First-principles data

Q: What does PBEsol give for Pb substituting for As (site 2 of 3) in Ca2Pt3CuAs4 (space group C222) (1 in 12)?
A: The density of states within about 0.4 eV of the Fermi level is 0.378 states/eV per atom.